Calculated properties

Q: What does HSE06 give for SnPd₇ (space group Fm-3m)?
A: The bulk modulus B0 is 169 GPa.

Q: What does PBEsol give for Na₂GeMoN₄ (space group I-4)?
A: The bulk modulus B0 is 76 GPa.

Task: estimate the PBEsol result for ordered Zr₀.₂₅Hf₀.₇₅N (space group I4/mmm).
Answer: bulk modulus B0 281 GPa

Q: What does HSE06 give for CaSrOTe (space group P6₃mc)?
A: The bulk modulus B0 is 42 GPa.

Task: estimate the PET-MAD-S 1.6+D3(BJ) (machine-learned potential) result for NaAsTe₂ (space group R3m).
Answer: bulk modulus B0 36 GPa

Q: What does SevenNet-0 (machine-learned potential) give for Sr2CaCu (space group P4mm)?
A: The bulk modulus B0 is 21 GPa.

Task: estimate the HSE12s result for ordered Cs₀.₂Rb₀.₈Cl (space group Immm).
Answer: bulk modulus B0 15 GPa

Q: What does HSE06 give for MoPt2Ni2 (space group C2/m)?
A: The bulk modulus B0 is 270 GPa.

Q: What does MACE-MPA-0 (machine-learned potential) give for Mn₂ZrB₄ (space group Imm2) (remark: doubtful: it relaxed to a cell whose proportions differ from the given one's by over 8%)?
A: The bulk modulus B0 is 236 GPa.

Q: What does PBEsol give for Ba2ZnO2Br2 (space group C2/m)?
A: The bulk modulus B0 is 38 GPa.

Q: What does PBEsol give for Ag₃Si (space group Cmmm)?
A: The bulk modulus B0 is 117 GPa.

Q: What does HSE06+D3(BJ) give for Ca4AgAs (space group P2/m)?
A: The bulk modulus B0 is 25 GPa.

Q: What does PBEsol give for IrRuLaP₂ (space group I-4m2)?
A: The bulk modulus B0 is 133 GPa.

Q: What does PET-MAD-S 1.6 (machine-learned potential) give for Mg₂Cd₂SeS₃ (space group C2)?
A: The bulk modulus B0 is 56 GPa.

Task: estimate the PBEsol result for WTiC (space group Pmn2₁).
Answer: bulk modulus B0 265 GPa

Task: estimate the PET-OMat-S (machine-learned potential) result for Al₅Ru (space group P2/m).
Answer: bulk modulus B0 112 GPa

Task: estimate the PET-OMAD-S (machine-learned potential) result for AuPtCa₂ (space group Fm-3m).
Answer: bulk modulus B0 65 GPa

Task: estimate the PBEsol result for ordered Mg₀.₂₅Zn₀.₇₅Se (space group Pm).
Answer: bulk modulus B0 60 GPa

Q: What does PET-OMAD-S+D3(BJ) (machine-learned potential) give for HfTeS₄ (space group C2/m)?
A: The bulk modulus B0 is 42 GPa.

Task: estimate the PBEsol result for SnIn₇Au₂ (space group P1).
Answer: bulk modulus B0 56 GPa

Q: What does HSE06 give for LuKO₂ (space group P6₃/mmc)?
A: The bulk modulus B0 is 92 GPa.

Task: estimate the vdW-DF2 result for Li₂KAs (space group R-3m).
Answer: bulk modulus B0 20 GPa

Q: What does rVV10 give for Hf2Te2SeS7 (space group P1)?
A: The bulk modulus B0 is 35 GPa.

Task: estimate the r2SCAN result for Al₄Ga₃InSb₈ (space group R3m).
Answer: bulk modulus B0 53 GPa